Calculated properties

r²SCAN predicts that a Pd(Ni)^{0} center in orthorhombic PdNiSi2 (space group Pmc2_1, #26) (vs. pure elements, 32 atoms/cell) (remark: doubtful: it includes the strain energy of another functional's geometry) has a formation enthalpy of -0.05 eV.